First-principles data

DFT (PBEsol) gives orthorhombic InGa4As4Sb in Imm2 a GH of 35.43 GPa, a Young's modulus (Voigt–Reuss–Hill average) of 89.18 GPa, a Hill-averaged Poisson ratio of 0.259, a HV (empirical estimate) of 5.350 GPa, a speed of sound (longitudinal, polycrystalline) of 4.471 km/s and a polycrystalline shear wave velocity of 2.552 km/s.